Sc$_3$Zn$_8$Al in R3m, rhombohedral, Si$_{Al}$, 1 in 4
functional: DFT-r2SCAN
electronic density of states near the Fermi level (within about 0.4 eV): 0.549 states/eV per atom

ScGaMgO4 in R3m, Ag substituting for Mg, 1 in 4
functional: BLYP
remark: doubtful: it includes the strain energy of another functional's geometry
substitutional energy: 6.76 eV

In$_6$P$_2$As$_3$Sb in P-4m2, tetragonal, In$_{As}^{0}$ (site 2 of 2), 24-atom cell, from the pure elements
functional: DFT-r2SCAN
formation enthalpy: 2.40 eV

ZrAuIn, (10-10) thin film, about 12 Å thick (on the ordered crystal's own axes), with Ag for the outermost Au
functional: DFT-HSE06
theoretical electronic band gap: 0.00 eV

PdAu$_3$Al in C2/m, monoclinic, N$_{i}^{0}$, 30-atom cell
functional: DFT-HSE06
electronic density of states near the Fermi level (within about 0.4 eV): 0.238 states/eV per atom

Y$_9$Zn$_2$Ga in Cmmm, orthorhombic
functional: AM05
electronic density of states near the Fermi level (within about 0.4 eV): 1.275 states/eV per atom

Hf5Sn4 in P63/mcm, neutral Hf vacancy (7-fold site), 36-atom cell
functional: DFT-r2SCAN
electronic density of states near the Fermi level (within about 0.4 eV): 0.561 states/eV per atom

Sr$_5$Ga$_2$Sn in Fmmm, orthorhombic, v$_{Sn}^{0}$, 32-atom cell
functional: DFT-r2SCAN
electronic density of states near the Fermi level (within about 0.4 eV): 0.819 states/eV per atom